compound, case, theory, remark, activation energy for migration of interstitial H along [-101] [eV], activation energy for migration of interstitial H along [1-21] [eV]
H diffusion along the coincidence interface of Ir(111) with TiN(001), "matched at 16:11 surface cells, rotated by 4.3°, TiN strained by 3.6% and 0.3%", r²SCAN, this method missed its lab check; an idealized interface, 0.32, 0.32
H diffusion along the coincidence-site-lattice interface between Rh(111) and β-Si₃N₄(0001), "near-coincidence 25:3 cell, rotated through 30°, Si₃N₄ layer under 2% and 2% in-plane strain", GGA-PBEsol, the same calculation in r2SCAN missed its lab check; an idealized interface, 0.67, 0.67
H diffusion along the coincidence interface of Cu(111) with Ta-terminated trigonal Ta2N(0001), "near-coincidence 13:9 cell, rotated through 13.9°, Ta₂N layer under -1.2% and -1.2% in-plane strain", GGA-PBEsol, the same calculation in r2SCAN missed its lab check; an idealized interface, 0.51, 0.51